DFT results

DFT-r2SCAN run on NbCr3Al2C2 (P3m1, trigonal), -3% (0001) biaxial strain finished: unit-cell edge length a = 2.817 Å, length of lattice vector c = 13.23 Å, density = 5.969 g cm⁻³, mean NN distance = 2.141 Å, shortest C nearest-neighbour distance = 1.920 Å, maximum first-shell bond length around carbon = 2.171 Å
DFT-HSE06 run on Hf3ZrNi4Ga2Sb2 (C2), -2.4% uniaxial strain along [001] finished: volume = 17.4 A^3/atom